DFT results

HISS+SOC predicts that tetragonal PdAu₆Sn (space group I4/mmm, no. 139) has a volume of 17 Å³ per atom.
HSE gives monoclinic Cu₂CaGeS₂Se₂ (space group C2, no. 5) an average nearest-neighbor distance at the 4-coordinate Ca site of 2.814 Å.